At the r2SCAN+rVV10 level, LaMg<sub>3</sub>(100) (Fm-3m) on LaOF(100) (P4/nmm) shows a shortest distance across of 1.99 Å and an interface dipole of 2.20 eV.
According to r2SCAN+rVV10, P42/mnm MoO2(101) on C2/c CaAl4O7(110) has a shortest distance across of 1.76 Å and an interface dipole of 0.09 eV.
At the r2SCAN+rVV10 level, Cmcm CaAg(001) on I-42d CuInSe2(110) shows a shortest distance across of 2.62 Å and an interface dipole of -1.53 eV.
According to r2SCAN+rVV10, TiH<sub>2</sub>(101) (I4/mmm) on PbZrO<sub>3</sub>(100) (Pbam) has a shortest distance across of 1.95 Å and an interface dipole of 0.62 eV.
At the r2SCAN+rVV10 level, R-3m Sb(0001) on R-3c AlF3(0001) shows a shortest distance across of 3.14 Å and an interface dipole of -0.39 eV.
At the r2SCAN+rVV10 level, Ta<sub>4</sub>AlC<sub>3</sub>(0001) (P6<sub>3</sub>/mmc) on BaS<sub>3</sub>(100) (P-42<sub>1</sub>m) shows a shortest distance across of 2.42 Å and an interface dipole of -0.61 eV.
According to r2SCAN+rVV10, LiPb(11-20) (R-3m) on InSe(0001) (R3m) has a shortest distance across of 2.69 Å and an interface dipole of -0.44 eV.
At the r2SCAN+rVV10 level, Nb<sub>3</sub>Au(110) (Pm-3n) on Rb<sub>3</sub>AuO(110) (Pm-3m) shows a shortest distance across of 1.86 Å and an interface dipole of 3.35 eV.
According to r2SCAN+rVV10, LaMg<sub>3</sub>(111) (Fm-3m) on ZrCl<sub>2</sub>(0001) (R3m) has a shortest distance across of 2.94 Å and an interface dipole of -1.10 eV.
At the r2SCAN+rVV10 level, RuAl(100) (Pm-3m) on InSb(100) (F-43m) shows a shortest distance across of 2.54 Å and an interface dipole of 0.51 eV.
According to r2SCAN+rVV10, ScGe<sub>2</sub>(010) (Cmcm) on Rb<sub>2</sub>S(110) (Fm-3m) has a shortest distance across of 2.32 Å and an interface dipole of 3.20 eV.
At the r2SCAN+rVV10 level, Cu<sub>3</sub>Al(100) (Pmmn) on AgTaF<sub>6</sub>(102) (P4<sub>2</sub>/mcm) shows a shortest distance across of 1.84 Å and an interface dipole of -1.06 eV.
According to r2SCAN+rVV10, BaAg<sub>2</sub>(011) (Imma) on BN(0001) (P6<sub>3</sub>/mmc) has a shortest distance across of 3.28 Å and an interface dipole of 0.58 eV.
At the r2SCAN+rVV10 level, Fm-3m TaN(100) on R-3m Ba3V2O8(01-12) shows a shortest distance across of 2.12 Å and an interface dipole of 0.94 eV.
According to r2SCAN+rVV10, Pm-3m NbIr3(110) on Ia-3 Gd2O3(110) has a shortest distance across of 1.94 Å and an interface dipole of 2.06 eV.
According to r2SCAN+rVV10, YAg(110) (Pm-3m) on GeO<sub>2</sub>(110) (P4<sub>2</sub>/mnm) has a shortest distance across of 2.24 Å and an interface dipole of -2.36 eV.
At the r2SCAN+rVV10 level, SrO<sub>2</sub>(001) (I4/mmm) on Y<sub>2</sub>Ge<sub>2</sub>O<sub>7</sub>(001) (P4<sub>3</sub>2<sub>1</sub>2) shows a shortest distance across of 2.27 Å.
According to r2SCAN+rVV10, Cu<sub>3</sub>Al(001) (Pmmn) on GaP(110) (F-43m) has a shortest distance across of 2.21 Å and an interface dipole of -0.02 eV.
According to r2SCAN+rVV10, Cu<sub>3</sub>Al(001) (Pmmn) on MoO<sub>3</sub>(100) (Pnma) has a shortest distance across of 1.74 Å and an interface dipole of -1.98 eV.
At the r2SCAN+rVV10 level, P-6m2 ZrTe(10-10) on Pbcn Rh2S3(100) shows a shortest distance across of 2.89 Å and an interface dipole of -0.56 eV.
At the r2SCAN+rVV10 level, FePd(001) (P4/mmm) on Si(100) (Fd-3m) shows a shortest distance across of 2.39 Å and an interface dipole of -0.58 eV.
According to r2SCAN+rVV10, VNi<sub>3</sub>(001) (I4/mmm) on Gd<sub>3</sub>GaO<sub>6</sub>(110) (Cmc2<sub>1</sub>) has a shortest distance across of 1.74 Å and an interface dipole of 1.86 eV.
According to r2SCAN+rVV10, Fm-3m Pt(100) on Pbca PdS2(001) has a shortest distance across of 2.21 Å and an interface dipole of 1.06 eV.
At the r2SCAN+rVV10 level, Hf(0001) (P6<sub>3</sub>/mmc) on ZnGeAs<sub>2</sub>(101) (I-42d) shows a shortest distance across of 2.61 Å and an interface dipole of 0.20 eV.